[r²SCAN+U+rVV10 shifted to the HSE06 gap] PdMnCl₆ [P3̄1m, trigonal]: static refractive index n(0) = 2.20, electronic dielectric constant = 4.86, index of refraction at 589 nm = 2.30, static electronic birefringence = 0.112, birefringence at a wavelength of 589 nm = 0.055, photon energy hν at the 1 per micron onset of direct absorption = 1.85 eV
[r²SCAN+rVV10 shifted to the HSE06 gap] PuRb₂I₂Br₄ [C2/m, monoclinic]: static refractive index n(0) = 1.95, electronic dielectric constant = 3.79, index of refraction at 589 nm = 2.07, static electronic birefringence = 0.120, birefringence at a wavelength of 589 nm = 0.155, photon energy hν at the 1 per micron onset of direct absorption = 1.98 eV
[r²SCAN shifted to the HSE06 gap] Ca2H3Br [P-3m1]: static refractive index n(0) = 2.07, electronic dielectric constant = 4.30, index of refraction at 589 nm = 2.19, static electronic birefringence = 0.097, birefringence at a wavelength of 589 nm = 0.165, photon energy hν at the 1 per micron onset of direct absorption = 2.85 eV
[r²SCAN+rVV10 shifted to the HSE06 gap] C₁₈H₄₈Ge₄Si [R3, rhombohedral]: static refractive index n(0) = 1.69, electronic dielectric constant = 2.87, index of refraction at 589 nm = 1.72, static electronic birefringence = 0.003, birefringence at a wavelength of 589 nm = 0.004, ν_d = 35